B2O3 [R-3c], sheet, 2 layers | HSE06@PBE | theoretical direct gap E_g,dir: 7.471 eV
WSiC2 [P63mc] | DFT-PBE | bulk modulus B: 220 GPa
HfTiSe2Te2 [Pm] | rev-vdW-DF2 | heat of formation: -1.0 eV/atom
aluminum (Al), (110)-oriented film, ≈10 Å thick, Al → Cu substitution at the outermost Al sites | LDA (VWN) | N(E) within ~0.2 eV of E_F: 0.331 states/eV per atom
sodium lanthanum oxide (NaLaO2) [I41/amd] | MACE-MPA-0 (machine-learned potential) | heat of formation: -2.8 eV/atom
MgZn3O4 [Amm2] | rigid-ion Morse (force field) | volume per atom: 12 Å3/atom
(110)-oriented Hg2SeTe surface [Pmc21], 11.6-Å-thick slab | DFT-PBEsol | E_surf: 0.2 J/m2
rock-salt cadmium oxide, Cl_{O}, site fraction 1/16 | PBE+D3 | theoretical ε(lowest unoccupied) − ε(highest occupied): 0.000 eV
Ag2ZnSiO4 [Pc] | HSE06@PBE | theoretical band-gap energy: 2.1 eV
zinc-blende ZnSe [F-43m], Ga substituting for Zn, 1 in 16 | DFT-PBEsol | ΔE_sub: 1.4 eV
Cu2InAlO4 [C2/m] | DFT-PBEsol | electron effective mass: 0.53 m_0
In2AlGaO6 [Cm] | DFT (LDA) (remark: doubtful: it includes the strain energy of another functional's geometry) | mixing enthalpy with respect to C2/m InAlO3 and C2/m InGaO3: 3.707 meV/atom